DFT results

Within PBEsol, orthorhombic RuSbAs (No. 31) is found to have a bulk modulus of 147 GPa.
trigonal TaWN (No. 157) was studied in PBEsol, where its bulk modulus equals 326 GPa.
tetragonal RbKMgH4 (No. 107) was studied in PBEsol, where its bulk modulus equals 22 GPa.
rhombohedral LiAgTa2Se6 (No. 146) was studied in PBEsol, where its bulk modulus equals 61 GPa.